| formula | system | theory | remark | lattice thermal conductivity at 300 K (with only the defect's mass change) [W/(m K)] | lattice thermal conductivity at 300 K (with only the defect's force-constant change) [W/(m K)] |
|---|---|---|---|---|---|
| 4H-SiC | B_{C}, 4H structure, k site of the C sublattice, charge-neutral, 1 unpaired spin, 1E20 defects/cm3, mean over crystal directions | PBEsol (partly with r2SCAN force constants) + T-matrix and Boltzmann transport | the same calculation in r2SCAN missed its lab check; leaves out scattering by the defect's spin or reorientation; rough, as its electronic state depends on the k-points; the force constants are rough; sensitive to a small gap between the defect's levels | 425 | 232 |